Compound  System  Functional  Remark  Transition-state energy relative to the gas-phase reactant [eV]
the reaction SiClI3* → SiI3* + Cl* on Co/Si-terminated CoSi(100)  -  rev-vdW-DF2  this method missed its lab check  -1.82
CO2(a) → CO(a) + O(a) on RhAl(110)-Al/Rh  -  RPBE//rev-vdW-DF2  -  0.69
reaction NH3* → NH2* + H* on Ru(0001) precovered with 1.3 chd per nm²  1.59 nm² cell, chd: 1,3-cyclohexadiene  rev-vdW-DF2  this method missed its lab check on clean surfaces' barriers; the search may have missed a lower arrangement of the layer; any barrier to entering the layer is left out  0.18
N2* dissociation into 2 N* on the Al/Ni-terminated NiAl(110) surface  -  RPBE//rev-vdW-DF2  -  2.66
surface decomposition of CH3CH2CH3* to CH3CH2CH2* + H* on the Al termination of θ-CuAl2(001)  -  RPBE//rev-vdW-DF2  -  1.68
NH3* → NH2* + H* on Mo(110) precovered with 7.1 NH/nm²  surface cell area 1.12 nm²  RPBE//rev-vdW-DF2  the layer has a lower arrangement that the search missed; counts from the reactant's rearranged layer; the search may have missed a lower arrangement of the layer; any barrier to entering the layer is left out  0.57
dissociation of SiH3N(C(CH3)(NCH3))(CH3)* into Me-amd* and SiH3* on Cu(111)  Me-amd: N,N'-dimethylacetamidinate  RPBE//rev-vdW-DF2  it probably has a faster way to split  1.29
the reaction SiH3OC(CH3)(CHC(CH3)(O))* → SiH2OC(CH3)(CHC(CH3)(O))* + H* on Sc/Si-terminated ScSi(010) (axes c < a < b)  -  rev-vdW-DF2  this method missed its lab check; it probably has a faster way to split  -3.02
the reaction CH3CH2CH2CH3* → CH3CH2CH2CH2* + H* on Rh(111)  -  RPBE//rev-vdW-DF2  -  1.22
HCl* dissociation into Cl* and H* on O-covered Ir(111) (5.8 O atoms nm⁻²)  surface cell area 1.03 nm²  rev-vdW-DF2  this method missed its lab check on clean surfaces' barriers; any barrier to entering the layer is left out  -0.31
reaction Ni(CH2CHCH2)(Cp)* → Ni(Cp)* + CH2CHCH2* on Ni(111)  -  RPBE//rev-vdW-DF2  the path may rise further; only an estimate, as no saddle converged  1.09
Al(Me-amd)(CH3)2* → Al(CH3)2* + Me-amd* on Al/Co-terminated CoAl(110)  Me-amd: N,N'-dimethylacetamidinate  rev-vdW-DF2  this method missed its lab check; the barrier may be far too high, as the path may not begin at the reactant's lowest pose  -1.51